We ran DFT-LDA on Co7Ni (Pmm2) (remark: doubtful: it includes the strain energy of another functional's geometry) and found that its formation energy is 0.01 eV/atom. We ran DFT (r2SCAN) on AuMg3 (P6_3/mmc) (on the lattice of Mg3Ir) and found that its mean distance to the nearest neighbour is 2.655 Å and its mean distance from the Au site to its 11 nearest neighbours is 2.830 Å. We ran DFT (PBEsol) on Nb2CN (Cmmm) (+2.25% shear strain between [010] and [001]) and found that its density of states within about 0.4 eV of the Fermi level is 0.398 states/eV per atom, its energy relative to the unstrained cell is 2.420 meV/atom and its shear stress is 3.129 GPa. We ran DFT (PBE) on Cd7S6Se (R3m) (-1.5% biaxial strain in the (0001) plane) and found that its lattice constant a is 4.157 Å, its lattice constant c is 73.34 Å, its density is 4.803 g/cm³, its mean distance to the nearest neighbour is 2.564 Å, its shortest distance from Cd to its first shell of neighbours is 2.554 Å and its longest distance from Cd to its first shell of neighbours is 2.670 Å. When ordered In0.5Ga0.5AlO3 (Cm) is calculated with hybrid DFT (HSE06), the calculated smallest direct gap is 4.807 eV. We ran PBE+U on Mn3KRb2F9 (P6_3/mmc) and found that its volume is 16.5 Å³/atom. We ran PET-OMAD-S (machine-learned potential) on PbSn3Ga4 (I-42m) and found that its formation energy is 0.08 eV/atom. We ran DFT (r2SCAN) on ordered In0.5Al0.5P0.5Sb0.5 (P-4m2) (-2% uniaxial strain along [100]) and found that its calculated smallest direct gap is 0.408 eV.